Calculated properties

Q: What does DFT-r2SCAN give for Sr₂Au₃GaAl₄ (P4̄m2)?
A: The resistivity times mean free path along worst axis is 34.3 ×10⁻¹⁶ Ω m².

Q: What does DFT-r2SCAN give for Y₃Fe₇Ga₂ (R3̄m)?
A: The resistivity times mean free path along worst axis is 20.1 ×10⁻¹⁶ Ω m² and the spin polarisation of current is 61 %.

Q: What does DFT-r2SCAN give for La8PdAu2 (C2/m)?
A: The resistivity times mean free path along worst axis is 31.6 ×10⁻¹⁶ Ω m².

Q: What does DFT-r2SCAN give for ordered YIn₀.₅Al₀.₅ (P4/mmm)?
A: The resistivity times mean free path along worst axis is 26.3 ×10⁻¹⁶ Ω m².

Task: estimate the DFT-r2SCAN result for MnPtCu2 (P4/mmm).
Answer: resistivity times mean free path along worst axis 16.9 ×10⁻¹⁶ Ω m² and spin polarisation of current 44 %

Task: estimate the DFT-r2SCAN result for HfTa14Nb (Cmmm).
Answer: resistivity times mean free path along worst axis 7.62 ×10⁻¹⁶ Ω m²

Task: estimate the r2SCAN+rVV10 result for AgIn₂Se₄ (P4̄2m).
Answer: resistivity times mean free path along worst axis 67.7 ×10⁻¹⁶ Ω m²

Q: What does DFT-r2SCAN give for Tb₂MgGe₂ (P4/mbm)?
A: The resistivity times mean free path along worst axis is 47.4 ×10⁻¹⁶ Ω m².